{"formula": "tetragonal LaPt2Ge2", "xc": "LDA+SOC", "N(E) within ~0.2 eV of EF [states/eV per atom]": 0.557}
{"formula": "tetragonal PdN2F14", "sg": "I4/m, No. 87", "xc": "HSE06+D3", "cell length a [Å]": 6.907, "lattice parameter c [Å]": 9.297, "theoretical density [g/cc]": 2.998, "mean distance to the closest neighbouring atom [Å]": 1.557, "shortest Pd–X distance (X in the first shell) [Å]": 1.907, "maximum distance from Pd to its first-shell neighbors [Å]": 1.912}
{"formula": "tetragonal EuHCl", "sg": "P4/nmm, No. 129", "xc": "PBEsol+SOC", "magnetic moment [μB per atom]": 2.32}
{"formula": "orthorhombic CrRuP", "sg": "Pnma, No. 62", "xc": "HLE16", "theoretical band-gap energy [eV]": 0.00}
{"formula": "orthorhombic K2PdS2", "sg": "Cmc2_1, No. 36", "xc": "LDA", "remark": "doubtful", "mh* (harmonic average over directions) [m₀]": 1.560}
{"formula": "trigonal Li2ReBr6", "sg": "P-31m, No. 162", "xc": "rVV10", "remark": "not the ground state; doubtful", "mh* (harmonic average over directions) [m₀]": 1.463}
{"formula": "TiHfCN", "sg": "P4/mmm", "xc": "WC", "N(E) within ~0.2 eV of EF [states/eV per atom]": 0.291, "average electron speed at the Fermi level [10⁵ m/s]": 6.755}
{"formula": "monoclinic ordered VRhAs0.75P0.25", "sg": "Pm, No. 6", "xc": "PBEsol", "formation enthalpy [eV/atom]": -0.59}